DFT results

At the PET-OMat-S (machine-learned potential) level, Hf2RuNi (P4/mmm) shows a lowest q = 0 optical phonon frequency ν$_{opt}$ (minus sign if imaginary) of 78.22 1/cm. At the DFT-PBEsol level, Al$_{2}$PAs (No. 160) shows a lowest q = 0 optical phonon frequency ν$_{opt}$ (minus sign if imaginary) of 85.48 1/cm. At the DFT-PBEsol level, ZrNbCN (P3m1) shows a lowest q = 0 optical phonon frequency ν$_{opt}$ (minus sign if imaginary) of 191.7 1/cm. At the PET-OMAD-S+D3(BJ) (machine-learned potential) level, TiSiC2 (P3m1) shows a lowest q = 0 optical phonon frequency ν$_{opt}$ (minus sign if imaginary) of 95.46 1/cm.